1. germanium, pair made of a substitutional Ga impurity and Li at an interstitial site, 0 charge state, lattice parameters fixed at experimental values: r2SCAN q_Bader(Ge) averaged over 3 atoms 2.3 Å from the defect center -0.17 e, q_Bader(Ge) averaged over 3 atoms 3.2 Å from the defect center -0.14 e, Bader partial charge q on one germanium atom lying 3.6 Å from the defect center -0.08 e, q_Bader(Ge) averaged over 3 atoms 3.8 Å from the defect center -0.07 e, Bader partial charge q on one germanium atom lying 4.2 Å from the defect center 0.00 e, q_Bader(Ge) averaged over 3 atoms 5.0 Å from the defect center 0.00 e
2. Si0.5Ge0.5(100)-(2×1), with one Cl on each dimer atom, surface Ge atom (bonded to Cl, Si and Ge, and to C of the adsorbate; 2.0 Å below the adsorbate-free surface's top heavy atom) beside reacted C2H4 (inserted into a surface Ge-Si bond), coverage 0.82 per nm²: r2SCAN on r2SCAN+rVV10 geometries (remark: one random arrangement of the alloy; other products may be lower) net Bader charge of the germanium atom in the ground state 0.67 e, Bader charge on Ge in the core-hole state, including the charge of the hole 0.36 e